## VFeIr2 (space group P4/mmm)
r²SCAN results
orbital-resolved DOS at EF for V 3d (eV⁻¹ per V atom): 0.77
orbital-resolved DOS at EF for Fe 3d (eV⁻¹ per Fe atom): 0.85
orbital-resolved DOS at EF for Ir 5d (eV⁻¹ per Ir atom): 0.90